First-principles data

r2SCAN gives the (100) surface of Na2Si2O5 [Pbcm] an ionization energy (IE) calculated with a semilocal XC functional of 5.87 eV and a χ (semilocal DFT) of 0.78 eV.

r2SCAN gives the (010) surface of BaGd7Sc7HfO16 [Cm] a VBM depth below vacuum of 3.16 eV.

r2SCAN predicts that TiO(SO4) [C2/c] has a mass density of 3.16 g cm⁻³, a ΔE vs. competing phases of -47 meV per atom and an atomisation energy per atom of 5.34 eV/atom. As measured, TiO(SO4) (orthorhombic, Pmn21) has a density of 2.96 g/cm³.

HSE06 gives Sr2BiScO6 [P21/c] a calculated minimum direct band gap of 3.80 eV.

band alignment (HSE06, as a correction to r2SCAN+rVV10) predicts that the (102) surface of CaSnF6 [P42/mcm] (remark: about 0.3 eV less on a face of like energy) has a minimum band offset relative to silicon (HSE06) of 0.48 eV and a HSE06 conduction band offset at the most stable surface relative to Si of 0.48 eV.

r2SCAN+rVV10 predicts that guanajuatite (Bi2Se3) has a Wulff-averaged surface energy of 0.35 J/m², a largest {hkl} Wulff area fraction of 41 %, an equilibrium morphology flatness of 1.36, an elongation of the equilibrium crystal habit of 1.41, a sphericity Ψ of the equilibrium particle shape of 0.85 and an energy of formation for a particle 5 nanometres in size of -0.341 eV/atom.

r2SCAN predicts that Ni5As4S2 [P-3m1] has a bulk modulus B of 73 GPa.

r2SCAN predicts that RbCdAs [P63/mmc] has a r2SCAN-calculated ε_inf of 13.90.

GLLB-SC gives defect chalcopyrite CdIn2Te4 a calculated difference between the direct and fundamental band gaps (GLLB-SC) of 0.00 eV.

r2SCAN predicts that FePt2Cd [P4/mmm] (elements: metals) has a lowest energy change on exchanging the positions of two dissimilar atoms of 1.28 eV.

r2SCAN gives MgBe2N2 [P-3m1] a bulk modulus B of 198 GPa.

r2SCAN gives Ti2Al4C5 [R-3m] a formation energy from the elements of -0.42 eV/atom.

r2SCAN+rVV10, against HSE06's band edges gives H_i in Cu3PSeS3 [Pmn21] a position of the defect's donor level below E_CBM of 1.07 eV, an acceptor charge transition level referenced to the VBM of 0.81 eV and a distance of the deepest charge transition level from the closer band edge of 0.81 eV.

HSE06+D3 predicts that InNHBr [Pmn21] has a formation energy from the elements of -0.49 eV/atom.

r2SCAN+D4 predicts that LiBiO2(OH)2 [C2/m] has a magnetization M of 0.00 μB per atom.

r2SCAN, against HSE06's band edges gives As_Se in K2Se [Pnma] a position of the defect's donor level below E_CBM of 2.00 eV, an acceptor charge transition level referenced to the VBM of 1.90 eV, a distance of the deepest charge transition level from the closer band edge of 0.98 eV, a photon energy at the acceptor emission maximum of 1.37 eV and a classical capture barrier height in the configuration coordinate diagram of 0.88 eV.

r2SCAN+U predicts that CuMg4O5 (116) [C2] has a surface energy per unit area of 1.01 J/m².

r2SCAN predicts that Pd17Se15 [Pm-3m] has a bulk modulus B of 109 GPa.

r2SCAN+rVV10 predicts that K4SnSe4 (101) [P-421c] has a VBM depth below vacuum of 4.21 eV.

r2SCAN gives the (110) surface of Sc2AsS [P4/nmm] a work function φ of 3.31 eV.

r2SCAN+rVV10 predicts that TlGaCl6 (001) [P-1] has an ionization energy (IE) calculated with a semilocal XC functional of 8.31 eV and a χ (semilocal DFT) of 7.39 eV.

r2SCAN predicts that YPd (111) [Cmcm] has a surface energy per unit area of 1.12 J/m².

r2SCAN predicts that neutral V_N in Ba2CeYTi2N6 [P21] (at the N-rich extreme) has an E_form of 4.15 eV.

r2SCAN, against HSE06's band edges predicts that Au_i in SrLaAlGeO6 [R3] has a position of the defect's donor level below E_CBM of 1.64 eV, an acceptor charge transition level referenced to the VBM of 3.61 eV and a distance of the deepest charge transition level from the closer band edge of 1.91 eV.

r2SCAN gives BiGaTeO6 (0001) [P-31c] (remark: may be polar) a surface energy per unit area of 2.19 J/m².

HSE06 predicts that Ca4Ga6O12(O2) [R3m] has a calculated minimum direct band gap of 4.48 eV, a calculated energy gap including spin-orbit interaction of 4.45 eV, a mass density of 3.55 g cm⁻³ and a ΔE vs. competing phases of 26 meV per atom.

a calculation of effective masses (r2SCAN on HSE06's structure, without spin-orbit coupling) gives Zn2GaO2N [Cmc21] an energy separation between the CBM and the opposite-spin conduction band edge of 0.00 eV, a vertical energy gap from the conduction band edge to the next band up of 3.92 eV, a minimum VB1–VB2 splitting over states near the VBM of 0.00 eV, a hole effective mass in the lightest direction of 1.56 m_0, a mh* along the heaviest direction of 2.74 m_0 and an energy separation between the VBM and the opposite-spin valence band edge of 0.00 eV.

r2SCAN+U predicts that V3As2O9 [P4bm] has a mass density of 4.04 g cm⁻³.

r2SCAN+rVV10 predicts that VAs [P63/mmc] has a magnetization M of 0.00 μB per atom.

r2SCAN predicts that Mg11Ga18S36 [P1] has a formation energy from the elements of -1.07 eV/atom.

r2SCAN+rVV10 predicts that the (121) surface of TlPSeS2 [Immm] has a surface energy per unit area of 0.23 J/m².

r2SCAN gives ZrTi4N5 [I4/m] a mass density of 5.82 g cm⁻³, a ΔE vs. competing phases of 48 meV per atom, an atomisation energy per atom of 6.73 eV/atom and an electronic density of states at the Fermi level N(EF) of 0.43 per eV per atom.